Compound  Theory  Remark  Result
Pt2Ge (10-10) (P-62m) on a Si2CN4 (100) (Aea2) substrate  r²SCAN+rVV10 with HSE06 band edges  this method failed a lab check: a barrier's change between two metals on one substrate  barrier height ΦBn 3.93 eV; barrier height ΦBp 1.83 eV
amorphous Al2O3 with a crystalline NbVN2 metal gate  r²SCAN  a learned potential made the glass  metal work function after separation from the dielectric 3.040 eV; W_sep (unrelaxed) 1.422 J/m^2
Al (111)/PtSi (210) (MnP structure) interface  r²SCAN+rVV10  this method failed its lab check  interfacial work of separation 2.41 J/m^2; work of adhesion (capped at twice the metal surface energy) 2.06 J/m^2; equilibrium contact angle 0 degrees
TiB/β-Ga2O3 (001) interface  r²SCAN with HSE06 band edges  this method failed its lab check  barrier height ΦBn -0.13 eV; barrier height ΦBp 4.32 eV
P-6m2 WN(0001) on P21 HfZrO4(102) [ferroelectric hafnia (210)]  r²SCAN+rVV10  this method failed a lab check: work of separation  interfacial work of separation 2.30 J/m^2
AlP (110) (F-43m) on top of ZnS (110) (F-43m)  r²SCAN+rVV10  -  interfacial work of separation 1.89 J/m^2; shortest interatomic distance across the interface 2.31 Å; potential energy step across the interfacial dipole layer 0.12 eV
Pm-3m FeNi3(100) on Fm-3m SrO(100)  r²SCAN+rVV10  -  shortest interatomic distance across the interface 2.11 Å; dipole potential step across the interface 3.69 eV
R-3m YOF(0001) on P-3m1 SrZn2As2(0001)  r²SCAN+rVV10  -  interfacial work of separation 0.32 J/m^2; shortest interatomic distance across the interface 2.34 Å; dipole potential step across the interface -0.51 eV